DFT results

r2SCAN meta-GGA gives Ca2PuHfN4 (P2/m) a magnetisation of 0.42 T.

r2SCAN meta-GGA predicts that sainfeldite (Ca5(HAsO4)2(AsO4)2·4H2O) has an electrons per atom (filled shells, O 2p) of 5.1 and a band centre from the valence band top (filled shells, O 2p) of -2.17 eV.

r2SCAN meta-GGA gives MoK2O3S (C2/m) a calculated least direct gap of 3.28 eV.

r2SCAN meta-GGA gives Au2CdO4 (I41/a) an energy above hull of 0.0 meV/atom, a cohesive energy of 3.34 eV/atom, a density of 10.64 g/cm³ and a formation energy with spin-orbit coupling of -0.611 eV/atom.

r2SCAN+U predicts that Zr2FeAgF11 (C2/m) has a nearest neighbours (Zr–F) of 1.95 Å, a nearest neighbours (Fe–F) of 2.02 Å and a nearest neighbours (Ag–F) of 2.31 Å.

r2SCAN meta-GGA gives Ti3TaIn2 (P4/mmm) (remark: metallic, and in good metals electrons carry most of the heat) an electronic thermal conductivity by Wiedemann Franz at 300 K of 20 W/(m K), a bulk over shear modulus of 2.04, a longitudinal sound speed of 4.72 km/s, a transverse sound speed of 2.57 km/s, a mean sound speed of 2.87 km/s, a Debye temperature of 322 K and a minimum lattice thermal conductivity of 0.78 W/(m K).

r2SCAN+rVV10 gives Ga2MnTe3S (P1) an energy above hull of 51 meV/atom, a cohesive energy of 3.41 eV/atom, a density of 5.05 g/cm³ and a formation energy with spin-orbit coupling of -0.531 eV/atom.

r2SCAN+rVV10 predicts that HgRaO2 (R-3m) has a hole mass (in the ab plane) of 2.2 m_e and a hole mass (along c) of 1.0 m_e.